Computed values

trigonal SnPb₅S₅Te in P3m1, -2% biaxial strain in the (11-20) plane / r²SCAN+rVV10 / lowest q = 0 optical phonon frequency ν_opt (minus sign if imaginary) 21.95 cm-1